crystal; space group; system; method; calculated direct band gap [eV]
LiSb3O4F2; #38; -; PBEsol; 2.601
Ru3As7P5; #1; +1% uniaxial strain along [010]; TASK; 1.359